Relaxed structures from a DFT study of a free-standing (100) film of 6 cation layers cut from polar orthorhombic (Pca21) ZrO2; polar axis c, 1×2 cell, bare, doped with 1 Nb for Zr and 1 N for O per 51 Å² cell

They can include metastable forms, forms that only their symmetry keeps from distorting, and reference structures, such as a clean host or a free molecule. Many lattices were held, and may come from another functional. Learned potentials proposed many of the starting structures, and made any amorphous part.

A film (1 N, 1 Nb, 47 O and 23 Zr atoms), relaxed in r2SCAN+rVV10:
72
Lattice="5.0622 0 0 0 10.1693 0 0 0 29.3" pbc="T T F"
O 2.491 2.481 6.975
O 2.486 7.561 6.983
O 0.004 0.077 7.132
O 0.002 5.161 7.14
Zr 1.293 3.76 7.913
Zr 1.289 8.845 7.914
Zr 3.752 1.273 8.054
Zr 3.751 6.357 8.062
O 4.867 2.794 8.79
O 4.862 7.882 8.791
O 2.432 5.039 9.005
O 2.433 10.125 8.997
O 2.427 2.508 9.581
O 2.424 7.593 9.594
O 4.842 0.317 9.852
O 4.84 5.407 9.864
Zr 3.735 3.774 10.526
Zr 3.736 8.859 10.526
Zr 1.312 1.247 10.779
Zr 1.312 6.33 10.794
O 0.272 2.939 11.437
O 0.268 8.021 11.44
O 2.665 5.052 11.78
O 2.663 10.138 11.768
O 2.678 2.517 12.172
O 2.671 7.598 12.197
O 0.274 0.417 12.541
O 0.276 5.506 12.56
Zr 1.337 3.775 13.172
Zr 1.325 8.858 13.174
Zr 3.721 1.239 13.446
Zr 3.724 6.326 13.473
O 4.768 2.976 14.075
O 4.754 8.07 14.077
O 2.373 5.059 14.478
O 2.367 10.146 14.451
O 2.372 2.521 14.792
O 2.364 7.601 14.843
O 4.755 0.437 15.201
O 4.766 5.533 15.229
Zr 3.724 3.781 15.82
Zr 3.718 8.868 15.825
Zr 1.326 1.245 16.084
Zr 1.335 6.311 16.148
O 0.299 2.989 16.722
O 0.272 8.055 16.743
O 2.698 5.059 17.129
O 2.667 10.151 17.08
O 2.684 2.513 17.441
O 2.664 7.602 17.551
O 0.291 0.437 17.842
O 0.3 5.509 17.897
Zr 1.343 3.755 18.508
Zr 1.299 8.908 18.478
Zr 3.702 1.261 18.737
Zr 3.747 6.312 18.789
O 4.771 2.937 19.38
O 4.85 7.97 19.455
O 2.426 5.05 19.731
O 2.524 10.036 19.676
N 2.369 2.441 20.229
O 4.973 0.263 20.448
O 2.49 7.546 20.387
O 4.848 5.346 20.552
Zr 3.729 3.761 21.185
Zr 3.825 8.897 21.192
Nb 1.329 1.258 21.287
Zr 1.322 6.252 21.405
O 0.115 2.501 22.094
O 2.49 0.139 22.245
O 0.045 7.736 22.153
O 2.492 4.939 22.325

A film (1 N, 1 Nb, 47 O and 23 Zr atoms), relaxed in r2SCAN+rVV10:
72
Lattice="5.0622 0 0 0 10.1693 0 0 0 29.3" pbc="T T F"
O 2.497 2.519 6.983
O 2.494 7.603 6.998
O 0.009 0.108 7.133
O 0.008 5.196 7.143
Zr 1.298 3.8 7.921
Zr 1.293 8.887 7.927
Zr 3.76 1.309 8.055
Zr 3.76 6.393 8.068
O 4.879 2.822 8.797
O 4.877 7.908 8.807
O 2.442 5.078 9.009
O 2.445 10.165 9.004
O 2.437 2.546 9.59
O 2.437 7.63 9.611
O 4.861 0.339 9.846
O 4.856 5.43 9.862
Zr 3.745 3.808 10.535
Zr 3.751 8.895 10.539
Zr 1.324 1.277 10.779
Zr 1.319 6.363 10.798
O 0.271 2.955 11.447
O 0.27 8.041 11.459
O 2.672 0.003 11.77
O 2.667 5.085 11.779
O 2.681 2.548 12.184
O 2.677 7.632 12.219
O 0.277 0.43 12.53
O 0.271 5.52 12.555
Zr 1.341 3.806 13.179
Zr 1.332 8.89 13.188
Zr 3.74 1.27 13.446
Zr 3.733 6.351 13.482
O 4.782 2.995 14.087
O 4.792 8.064 14.11
O 2.389 0.008 14.452
O 2.38 5.09 14.472
O 2.387 2.551 14.812
O 2.387 7.634 14.873
O 4.791 0.433 15.177
O 4.777 5.535 15.229
Zr 3.727 3.808 15.835
Zr 3.743 8.896 15.85
Zr 1.357 1.248 16.079
Zr 1.324 6.36 16.152
O 0.269 2.951 16.736
O 0.246 8.045 16.804
O 2.686 -0.001 17.086
O 2.661 5.078 17.115
O 2.668 2.527 17.494
O 2.632 7.615 17.6
O 0.287 0.396 17.776
O 0.252 5.465 17.872
Zr 1.301 3.78 18.479
Zr 1.273 8.933 18.581
Zr 3.784 1.227 18.723
Zr 3.709 6.303 18.785
O 4.791 2.91 19.412
O 4.893 7.839 19.499
O 2.435 4.99 19.727
O 2.605 10.059 19.669
O 2.387 2.431 20.253
N 0.024 0.173 20.407
O 2.485 7.537 20.366
O 4.858 5.295 20.57
Zr 3.737 3.766 21.212
Zr 3.863 8.883 21.2
Nb 1.283 1.184 21.314
Zr 1.306 6.27 21.404
O 0.09 2.488 22.104
O 0.047 7.677 22.199
O 2.436 0.049 22.256
O 2.494 4.93 22.317

A film (1 N, 1 Nb, 47 O and 23 Zr atoms), relaxed in r2SCAN+rVV10:
72
Lattice="5.0622 0 0 0 10.1693 0 0 0 29.4" pbc="T T F"
O 2.479 2.497 7.027
O 2.479 7.579 7.021
O 5.055 0.094 7.18
O 5.054 5.177 7.182
Zr 1.28 3.777 7.961
Zr 1.281 8.862 7.955
Zr 3.742 1.289 8.104
Zr 3.74 6.374 8.102
O 4.855 2.812 8.839
O 4.855 7.897 8.832
O 2.422 5.057 9.049
O 2.424 10.14 9.044
O 2.415 2.525 9.637
O 2.416 7.609 9.628
O 4.831 0.337 9.902
O 4.83 5.422 9.904
Zr 3.725 3.792 10.573
Zr 3.726 8.876 10.568
Zr 1.3 1.263 10.835
Zr 1.303 6.348 10.83
O 0.256 2.955 11.488
O 0.263 8.042 11.478
O 2.654 5.07 11.823
O 2.654 10.155 11.818
O 2.66 2.532 12.237
O 2.668 7.617 12.222
O 0.264 0.438 12.597
O 0.267 5.523 12.598
Zr 1.316 3.79 13.223
Zr 1.325 8.876 13.215
Zr 3.713 1.259 13.509
Zr 3.708 6.341 13.501
O 4.744 3.004 14.127
O 4.751 8.082 14.112
O 2.354 5.077 14.516
O 2.362 10.161 14.511
O 2.358 7.618 14.846
O 2.352 2.536 14.878
O 4.754 0.463 15.258
O 4.741 5.548 15.266
Zr 3.702 3.805 15.873
Zr 3.719 8.877 15.86
Zr 1.318 1.245 16.173
Zr 1.321 6.342 16.154
O 0.255 2.994 16.792
O 0.303 8.094 16.754
O 2.684 10.162 17.147
O 2.661 5.077 17.167
O 2.687 7.607 17.5
O 2.645 2.54 17.573
O 0.283 0.439 17.908
O 0.276 5.547 17.922
Zr 1.289 3.834 18.535
Zr 1.344 8.864 18.534
Zr 3.737 1.259 18.789
Zr 3.692 6.364 18.836
O 4.765 8.064 19.402
O 4.838 2.889 19.485
O 2.384 0.036 19.723
O 2.417 5.038 19.79
N 2.41 7.637 20.312
O 2.446 2.489 20.393
O 4.808 0.252 20.552
O 4.873 5.375 20.563
Nb 3.699 8.857 21.15
Zr 3.799 3.798 21.279
Zr 1.299 1.159 21.392
Zr 1.376 6.263 21.406
O 4.892 7.801 22.087
O 0.054 2.579 22.187
O 2.554 9.963 22.276
O 2.554 5.015 22.379

A film (1 N, 1 Nb, 47 O and 23 Zr atoms), relaxed in r2SCAN+rVV10:
72
Lattice="5.0622 0 0 0 10.1693 0 0 0 29.3" pbc="T T F"
O 2.452 2.494 7.004
O 2.455 7.581 6.992
O 5.027 0.087 7.15
O 5.027 5.17 7.142
Zr 1.25 3.777 7.932
Zr 1.255 8.86 7.929
Zr 3.717 1.285 8.075
Zr 3.717 6.37 8.065
O 4.833 2.802 8.816
O 4.836 7.884 8.81
O 2.402 5.055 9.007
O 2.401 10.138 9.014
O 2.391 2.522 9.616
O 2.392 7.607 9.599
O 4.813 0.324 9.87
O 4.816 5.403 9.859
Zr 3.701 3.79 10.545
Zr 3.698 8.874 10.543
Zr 1.27 1.263 10.807
Zr 1.272 6.348 10.79
O 0.22 2.939 11.472
O 0.224 8.024 11.462
O 2.622 5.073 11.771
O 2.621 10.155 11.784
O 2.633 2.533 12.224
O 2.638 7.621 12.192
O 0.226 0.423 12.566
O 0.229 5.5 12.55
Zr 1.288 3.79 13.196
Zr 1.3 8.88 13.188
Zr 3.692 1.26 13.494
Zr 3.69 6.342 13.454
O 4.741 2.981 14.132
O 4.749 8.057 14.11
O 2.335 5.089 14.444
O 2.34 10.165 14.478
O 2.342 7.625 14.809
O 2.334 2.545 14.879
O 4.734 0.45 15.232
O 4.71 5.528 15.226
Zr 3.697 8.867 15.85
Zr 3.679 3.812 15.867
Zr 1.298 6.363 16.085
Zr 1.278 1.259 16.151
O 0.177 2.945 16.849
O 0.292 8.083 16.756
O 2.481 4.996 17.065
O 2.631 10.159 17.108
N 2.717 7.551 17.535
O 2.58 2.525 17.599
O 0.075 5.485 17.843
O 0.228 0.351 17.853
Zr 1.333 8.872 18.51
Zr 1.252 3.852 18.579
Zr 3.726 1.247 18.736
Nb 3.695 6.441 18.687
O 4.905 2.729 19.518
O 4.892 7.772 19.469
O 2.594 5.136 19.618
O 2.457 10.159 19.707
O 2.435 2.572 20.329
O 2.452 7.619 20.274
O 4.931 0.14 20.482
O 0.064 5.118 20.463
Zr 1.291 1.227 21.348
Zr 3.831 3.79 21.251
Zr 3.752 8.905 21.267
Zr 1.319 6.321 21.365
O 5.058 2.54 22.215
O 5.05 7.646 22.164
O 2.592 5.076 22.262
O 2.497 10.116 22.308

A film (1 N, 1 Nb, 47 O and 23 Zr atoms), relaxed in r2SCAN+rVV10:
72
Lattice="5.0622 0 0 0 10.1693 0 0 0 29.3" pbc="T T F"
O 2.475 2.526 6.984
O 2.472 7.605 6.978
O 5.051 0.121 7.134
O 5.049 5.202 7.137
Zr 1.276 3.806 7.918
Zr 1.275 8.889 7.912
Zr 3.738 1.316 8.059
Zr 3.736 6.4 8.057
O 4.854 2.835 8.796
O 4.848 7.923 8.787
O 2.418 5.084 9.007
O 2.419 10.167 8.999
O 2.415 2.551 9.592
O 2.409 7.637 9.585
O 4.829 0.359 9.855
O 4.829 5.445 9.858
Zr 3.726 3.815 10.53
Zr 3.719 8.901 10.525
Zr 1.297 1.288 10.787
Zr 1.304 6.369 10.785
O 0.258 2.979 11.443
O 0.253 8.058 11.434
O 2.646 0.009 11.771
O 2.655 5.093 11.779
O 2.662 2.557 12.192
O 2.659 7.638 12.179
O 0.256 0.456 12.544
O 0.267 5.545 12.551
Zr 1.322 3.819 13.177
Zr 1.307 8.892 13.166
Zr 3.71 1.276 13.461
Zr 3.713 6.364 13.46
O 4.764 3.012 14.085
O 4.727 8.114 14.07
O 2.342 0.015 14.456
O 2.364 5.098 14.476
O 2.369 2.563 14.829
O 2.332 7.638 14.801
O 4.732 0.481 15.21
O 4.753 5.572 15.215
Zr 3.723 3.83 15.83
Zr 3.673 8.893 15.819
Zr 1.303 1.281 16.085
Zr 1.347 6.359 16.138
O 0.258 2.974 16.74
O 0.271 8.116 16.71
O 2.649 0.043 17.077
O 2.676 5.084 17.12
O 2.655 2.535 17.536
N 2.629 7.681 17.578
O 0.261 0.347 17.833
O 0.253 5.477 17.834
Nb 1.328 8.855 18.37
Zr 1.284 3.802 18.495
Zr 3.702 1.188 18.751
Zr 3.721 6.316 18.774
O 4.871 2.789 19.424
O 0.026 7.916 19.4
O 2.364 9.984 19.633
O 2.463 4.98 19.708
O 2.484 2.387 20.292
O 2.678 7.42 20.434
O 4.798 0.256 20.49
O 4.923 5.276 20.496
Zr 3.796 3.749 21.213
Zr 3.818 8.857 21.286
Zr 1.28 1.166 21.352
Zr 1.365 6.223 21.392
O 0.054 2.572 22.158
O 0.123 7.683 22.155
O 2.53 4.912 22.322
O 2.499 10.056 22.283

A film (1 N, 1 Nb, 47 O and 23 Zr atoms), relaxed in r2SCAN+rVV10:
72
Lattice="5.0622 0 0 0 10.1693 0 0 0 29.4" pbc="T T F"
O 2.481 2.524 7.002
O 2.478 7.604 7.001
O 5.054 0.114 7.142
O 5.052 5.195 7.148
Zr 1.279 3.805 7.933
Zr 1.278 8.89 7.929
Zr 3.745 1.312 8.071
Zr 3.744 6.397 8.073
O 4.866 2.823 8.816
O 4.864 7.91 8.809
O 2.426 5.082 9.018
O 2.428 10.166 9.009
O 2.424 2.549 9.612
O 2.425 7.632 9.614
O 4.843 0.343 9.857
O 4.843 5.429 9.864
Zr 3.729 3.816 10.549
Zr 3.733 8.9 10.546
Zr 1.299 1.286 10.795
Zr 1.304 6.367 10.8
O 0.243 2.956 11.469
O 0.255 8.045 11.457
O 2.648 0.008 11.775
O 2.651 5.092 11.789
O 2.65 2.556 12.217
O 2.657 7.634 12.226
O 0.25 0.429 12.546
O 0.253 5.522 12.553
Zr 1.313 3.818 13.204
Zr 1.316 8.896 13.194
Zr 3.715 1.276 13.463
Zr 3.717 6.354 13.486
O 4.776 2.976 14.113
O 4.765 8.079 14.095
O 2.365 0.014 14.46
O 2.379 5.086 14.485
O 2.38 2.55 14.859
O 2.384 7.629 14.898
O 4.764 0.442 15.208
O 4.794 5.503 15.204
Zr 3.739 8.906 15.849
Zr 3.726 3.813 15.869
Zr 1.319 1.276 16.106
Zr 1.314 6.33 16.159
O 0.208 7.991 16.744
O 0.259 2.947 16.763
O 2.704 5.114 17.132
O 2.613 10.152 17.099
O 2.641 2.506 17.564
O 2.589 7.652 17.681
O 0.203 0.294 17.833
O 0.262 5.444 17.859
Zr 1.285 3.777 18.549
Nb 1.31 8.969 18.508
Zr 3.663 1.164 18.833
Zr 3.756 6.302 18.828
O 4.865 2.778 19.444
O 0.005 7.923 19.435
O 2.49 4.959 19.716
N 2.336 9.948 19.725
O 2.48 2.397 20.34
O 4.943 5.269 20.49
O 2.72 7.354 20.495
O 4.796 0.262 20.55
Zr 3.816 3.738 21.248
Zr 3.796 8.865 21.335
Zr 1.323 1.118 21.408
Zr 1.372 6.213 21.438
O 0.072 2.569 22.173
O 0.146 7.677 22.179
O 2.548 4.897 22.353
O 2.534 10.05 22.399

A film (1 N, 1 Nb, 47 O and 23 Zr atoms), relaxed in r2SCAN+rVV10:
72
Lattice="5.0622 0 0 0 10.1693 0 0 0 29.5" pbc="T T F"
O 4.927 1.028 7.019
O 4.931 6.119 7.022
O 2.366 3.405 7.211
O 2.368 8.49 7.22
Zr 1.119 4.868 7.932
Zr 1.116 9.951 7.935
Zr 3.679 2.204 8.128
Zr 3.681 7.288 8.135
O 4.938 3.624 8.788
O 4.942 8.706 8.801
O 2.563 0.682 9.072
O 2.565 5.767 9.07
O 0.042 0.981 9.649
O 0.046 6.065 9.655
O 2.721 3.097 9.958
O 2.721 8.18 9.971
Zr 3.975 4.613 10.566
Zr 3.975 9.7 10.568
Zr 1.456 1.845 10.891
Zr 1.453 6.93 10.9
O 0.186 3.349 11.462
O 0.176 8.428 11.481
O 2.52 0.299 11.859
O 2.522 5.388 11.855
O 5.04 0.68 12.283
O 5.039 5.762 12.292
O 2.339 2.721 12.675
O 2.336 7.802 12.701
Zr 1.069 4.251 13.242
Zr 1.058 9.334 13.244
Zr 3.597 1.445 13.597
Zr 3.599 6.52 13.609
O 4.856 2.981 14.135
O 4.879 8.04 14.173
O 2.524 4.992 14.565
O 2.523 10.072 14.57
O 0.001 0.3 14.948
O 0.008 5.395 14.967
O 2.713 2.33 15.362
O 2.733 7.393 15.411
Zr 3.983 3.861 15.918
Zr 3.982 8.94 15.918
Zr 1.474 1.043 16.281
Zr 1.435 6.153 16.322
O 0.167 2.547 16.807
O 0.179 7.686 16.908
O 2.533 4.64 17.239
O 2.533 9.666 17.244
O 5.04 4.964 17.644
O 0.02 10.027 17.644
O 2.317 1.917 18.038
O 2.256 7.045 18.146
Zr 1.031 3.402 18.612
Nb 0.968 8.56 18.698
Zr 3.562 5.71 18.946
Zr 3.602 0.593 18.958
O 4.796 2.183 19.501
O 4.951 7.19 19.478
O 2.46 4.235 19.848
O 2.477 9.208 19.78
N 0.004 9.596 20.276
O 4.998 4.562 20.435
O 2.617 1.558 20.681
O 2.735 6.628 20.737
Zr 3.867 3.013 21.35
Zr 3.935 8.131 21.354
Zr 1.357 0.34 21.565
Zr 1.407 5.446 21.568
O 0.114 1.81 22.264
O 0.21 6.933 22.267
O 2.672 9.269 22.442
O 2.622 4.158 22.481

A film (1 N, 1 Nb, 47 O and 23 Zr atoms), relaxed in r2SCAN+rVV10:
72
Lattice="5.0622 0 0 0 10.1693 0 0 0 29.1" pbc="T T F"
O 5.015 0.068 6.999
O 2.463 2.617 7.035
O 5.029 5.176 7.036
O 2.506 7.731 7.012
Zr 3.749 1.334 7.933
Zr 1.218 3.896 7.995
Zr 3.763 6.455 7.954
Zr 1.229 8.986 7.96
O 2.472 0.112 8.902
O 4.951 2.636 8.88
O 2.511 5.185 8.903
O 5.057 7.687 8.9
O 5.022 0.06 9.615
O 2.514 7.735 9.628
O 2.39 2.682 9.671
O 5.062 5.141 9.67
Zr 1.194 1.326 10.622
Zr 3.749 3.881 10.588
Zr 1.265 6.455 10.598
Zr 3.778 8.977 10.65
O 2.56 0.162 11.612
O 4.865 2.498 11.563
O 2.562 5.212 11.624
O 5.024 7.651 11.603
O 0.003 0.04 12.222
O 2.516 7.735 12.222
O 2.4 2.692 12.305
O 0.038 5.095 12.279
Nb 1.3 3.993 13.249
Zr 1.257 8.972 13.249
Zr 3.813 1.379 13.255
Zr 3.74 6.411 13.293
O 2.552 0.019 14.231
O 0.19 2.689 14.187
O 5.034 7.753 14.25
N 2.416 5.06 14.28
O 5.045 0.16 14.827
O 2.544 7.66 14.845
O 2.767 2.446 14.9
O 4.935 5.258 14.869
Zr 3.806 8.988 15.837
Zr 1.301 1.367 15.858
Zr 3.767 3.928 15.902
Zr 1.255 6.416 15.869
O 0.049 2.656 16.841
O 2.548 0.087 16.863
O 2.519 5.185 16.927
O 0.012 7.735 16.862
O 0.019 0.101 17.468
O 2.554 2.65 17.507
O 5.057 5.18 17.507
O 2.543 7.726 17.485
Zr 3.806 1.347 18.478
Zr 1.265 3.904 18.51
Zr 3.787 6.454 18.503
Zr 1.267 8.985 18.476
O 2.529 0.095 19.456
O 5.048 2.632 19.458
O 2.535 5.178 19.492
O 0.011 7.714 19.463
O 5.059 0.09 20.182
O 2.513 2.644 20.212
O 0.007 5.168 20.218
O 2.541 7.714 20.197
Zr 1.262 1.356 21.136
Zr 3.79 3.904 21.149
Zr 1.274 6.444 21.147
Zr 3.802 8.988 21.135
O 2.53 0.085 22.076
O 5.055 2.62 22.08
O 2.536 5.18 22.101
O 0.006 7.724 22.08

A film (1 N, 1 Nb, 47 O and 23 Zr atoms), relaxed in r2SCAN+rVV10:
72
Lattice="5.0622 0 0 0 10.1693 0 0 0 29.4" pbc="T T F"
O 2.512 2.536 7.022
O 2.513 7.621 7.026
O 0.025 0.132 7.181
O 0.028 5.218 7.176
Zr 1.314 3.819 7.956
Zr 1.312 8.902 7.959
Zr 3.772 1.329 8.101
Zr 3.778 6.414 8.101
O 4.89 2.849 8.835
O 4.89 7.935 8.84
O 2.455 0.011 9.046
O 2.461 5.095 9.04
O 2.45 2.561 9.632
O 2.448 7.651 9.636
O 4.864 0.375 9.901
O 4.872 5.454 9.893
Zr 3.767 3.824 10.565
Zr 3.752 8.923 10.573
Zr 1.329 1.303 10.836
Zr 1.332 6.386 10.829
O 0.306 2.999 11.487
O 0.271 8.066 11.494
O 2.677 0.025 11.826
O 2.7 5.114 11.805
O 2.716 2.572 12.224
O 2.681 7.665 12.236
O 0.287 0.478 12.598
O 0.312 5.555 12.587
Zr 1.383 3.819 13.22
Zr 1.339 8.927 13.224
Zr 3.719 1.301 13.538
Zr 3.76 6.389 13.466
O 4.795 3.042 14.126
O 4.805 8.069 14.136
O 2.38 0.022 14.525
O 2.413 5.146 14.475
O 2.4 7.65 14.883
N 2.43 2.626 14.96
O 4.796 0.427 15.234
O 4.789 5.461 15.223
Nb 3.716 3.79 15.774
Zr 3.76 8.897 15.878
Zr 1.368 6.302 16.119
Zr 1.344 1.252 16.175
O 0.03 2.925 16.795
O 0.264 7.982 16.778
O 2.726 4.954 17.065
O 2.64 10.102 17.152
O 2.653 7.526 17.561
O 2.439 2.411 17.721
O 0.197 0.308 17.881
O 0.321 5.481 17.857
Zr 1.288 8.828 18.528
Zr 1.226 3.791 18.614
Zr 3.683 1.174 18.822
Zr 3.758 6.275 18.779
O 4.817 2.765 19.501
O 4.854 7.869 19.489
O 2.494 4.965 19.711
O 2.392 10.062 19.762
O 2.446 7.501 20.319
O 2.435 2.419 20.45
O 4.955 5.201 20.467
O 4.837 0.185 20.562
Zr 3.771 3.739 21.291
Zr 3.742 8.821 21.282
Zr 1.298 6.243 21.406
Zr 1.276 1.126 21.463
O 0.005 2.545 22.235
O 5.051 7.599 22.194
O 2.529 4.994 22.338
O 2.468 9.983 22.378

A film (1 N, 1 Nb, 47 O and 23 Zr atoms), relaxed in r2SCAN+rVV10:
72
Lattice="5.0622 0 0 0 10.1693 0 0 0 29.4" pbc="T T F"
O 2.469 2.33 7.028
O 2.528 7.508 7.02
O 0.009 5.064 7.159
O 5.048 10.128 7.216
Zr 1.275 3.64 7.932
Zr 1.303 8.75 7.97
Zr 3.74 1.168 8.134
Zr 3.768 6.262 8.084
O 4.831 2.716 8.851
O 2.44 4.936 8.929
O 4.93 7.743 8.909
O 2.422 10.021 9.074
O 2.376 2.42 9.645
O 2.461 7.491 9.618
O 4.816 0.252 9.937
O 4.801 5.311 9.909
Zr 3.676 3.709 10.56
Zr 3.726 8.772 10.604
Zr 1.247 6.336 10.78
Zr 1.266 1.188 10.87
O 0.33 8.037 11.521
O 0.17 2.84 11.557
O 2.386 4.876 11.652
O 2.652 10.078 11.83
O 2.606 2.453 12.274
N 2.766 7.46 12.288
O 0.264 0.339 12.634
O 0.047 5.48 12.608
Zr 1.309 3.778 13.211
Zr 1.414 8.821 13.232
Zr 3.757 1.247 13.499
Nb 3.74 6.447 13.532
O 4.78 2.935 14.177
O 4.853 7.944 14.218
O 2.467 5.151 14.373
O 2.413 0.001 14.522
O 2.347 2.598 14.898
O 2.447 7.64 14.943
O 4.805 0.412 15.271
O 4.859 5.454 15.276
Zr 3.751 3.812 15.881
Zr 3.749 8.928 15.951
Zr 1.335 1.28 16.166
Zr 1.317 6.375 16.18
O 0.238 2.942 16.852
O 0.271 8.049 16.862
O 2.658 5.102 17.107
O 2.666 0.025 17.167
O 2.66 2.556 17.592
O 2.676 7.656 17.627
O 0.254 0.396 17.904
O 0.262 5.498 17.916
Zr 1.325 3.837 18.572
Zr 1.329 8.929 18.609
Zr 3.764 1.299 18.825
Zr 3.763 6.377 18.836
O 4.878 2.894 19.53
O 4.889 7.962 19.549
O 2.451 5.107 19.747
O 2.467 0.028 19.768
O 2.454 2.56 20.362
O 2.462 7.647 20.384
O 4.913 0.285 20.558
O 4.888 5.381 20.573
Zr 3.767 3.872 21.308
Zr 3.777 8.962 21.32
Zr 1.305 1.289 21.449
Zr 1.294 6.376 21.449
O 0.01 2.667 22.239
O 0.018 7.761 22.256
O 2.514 0.011 22.38
O 2.495 5.083 22.368

A film (1 N, 1 Nb, 47 O and 23 Zr atoms), relaxed in r2SCAN+rVV10:
72
Lattice="5.0622 0 0 0 10.1693 0 0 0 29.5" pbc="T T F"
O 4.937 1.047 7.009
O 4.928 6.131 7.019
O 2.374 3.426 7.212
O 2.364 8.497 7.191
Zr 1.12 4.883 7.926
Zr 1.122 9.96 7.918
Zr 3.686 2.214 8.121
Zr 3.675 7.306 8.121
O 4.947 3.635 8.786
O 4.931 8.727 8.777
O 2.566 0.695 9.047
O 2.555 5.788 9.066
O 0.044 0.996 9.641
O 0.031 6.083 9.666
O 2.702 8.214 9.935
O 2.738 3.097 9.969
Zr 3.984 4.613 10.563
Zr 3.97 9.717 10.555
Zr 1.436 1.87 10.889
Zr 1.468 6.948 10.882
O 0.166 8.432 11.447
O 0.199 3.376 11.46
O 2.536 0.363 11.85
O 2.532 5.39 11.842
O 5.043 0.693 12.27
O 0.036 5.729 12.347
O 2.341 7.83 12.644
O 2.274 2.773 12.732
Zr 1.046 9.325 13.229
Nb 1.078 4.289 13.293
Zr 3.593 1.451 13.585
Zr 3.549 6.499 13.604
O 4.909 3.043 14.086
O 4.842 8.07 14.127
N 2.386 4.944 14.517
O 2.507 10.091 14.529
O 5.049 0.334 14.926
O 4.962 5.43 14.959
O 2.797 2.277 15.384
O 2.687 7.429 15.35
Zr 3.939 3.891 15.924
Zr 3.971 8.95 15.897
Zr 1.429 6.125 16.249
Zr 1.448 1.062 16.27
O 0.209 2.62 16.785
O 0.161 7.68 16.813
O 2.524 4.628 17.245
O 2.526 9.708 17.217
O 5.046 10.102 17.643
O 5.039 5.011 17.655
O 2.318 1.955 18.046
O 2.315 7.041 18.029
Zr 1.045 3.464 18.613
Zr 1.046 8.542 18.602
Zr 3.587 0.683 18.943
Zr 3.582 5.78 18.946
O 4.83 2.217 19.528
O 4.836 7.302 19.539
O 2.454 4.323 19.864
O 2.452 9.403 19.856
O 4.998 4.626 20.439
O 4.994 9.715 20.435
O 2.623 1.675 20.716
O 2.621 6.764 20.715
Zr 3.879 3.102 21.372
Zr 3.882 8.187 21.373
Zr 1.382 0.434 21.576
Zr 1.383 5.519 21.579
O 0.135 1.903 22.285
O 0.134 6.987 22.289
O 2.636 4.272 22.491
O 2.635 9.356 22.488
